Simulation summary

compound & symmetry & case & method & result \\
\hline
In$_{2}$GaAlN$_{4}$ & P3m1 & - & MACE-MPA-0 (machine-learned potential) & atomic volume 13.6 A^3/atom \\
CrTiCN & Cm & - & PBE & atomic volume 9.4 A^3/atom \\
K$_{4}$SnS$_{4}$ & P$\bar{4}$3m & biaxial ε$_{∥}$ = +0.75%, (001) plane & RPBE & computed smallest valence-to-conduction band gap at the same k-point 1.909 eV \\
α-LiFeO2-type LiInO$_{2}$ & - & biaxial ε$_{∥}$ = +2.4%, (100) plane & PET-OMat-S (machine-learned potential) & atomic volume 11.7 A^3/atom \\